1. MoRu (space group P-6m2), +1.6% biaxial strain in the (0001) plane: GGA-PBEsol perpendicular strain ε$_{⊥}$ along the (0001) normal -1.056 %
2. Cd$_{6}$S$_{3}$SeTe$_{2}$ (space group P3m1), biaxially strained by +4.5% in the (0001) plane: GGA-PBE perpendicular strain ε$_{⊥}$ along the (0001) normal -3.780 %
3. KCrSe$_{2}$ (space group R$\bar{3}$m), biaxially strained by +1% in the (0001) plane: GGA-PBE perpendicular strain ε$_{⊥}$ along the (0001) normal -0.671 %
4. InGa3Se3S (space group P3m1), -1% biaxial strain in the (0001) plane: PBE+D3(BJ) perpendicular strain ε$_{⊥}$ along the (0001) normal 0.644 %
5. α-germanium(II) telluride, biaxially strained by +1% in the (0001) plane: GGA-PBEsol perpendicular strain ε$_{⊥}$ along the (0001) normal -0.908 %
6. Li$_{2}$TaNbO$_{6}$ (space group R3), biaxially strained by +3.6% in the (0001) plane: GGA-PBE perpendicular strain ε$_{⊥}$ along the (0001) normal -1.734 %
7. SnSi$_{4}$C$_{5}$ (space group R3m), biaxially strained by -1.5% in the (0001) plane: GGA-PBEsol perpendicular strain ε$_{⊥}$ along the (0001) normal 0.379 %
8. SiGe (space group P3m1), biaxially strained by +2.4% in the (0001) plane: GGA-PBEsol perpendicular strain ε$_{⊥}$ along the (0001) normal -0.942 %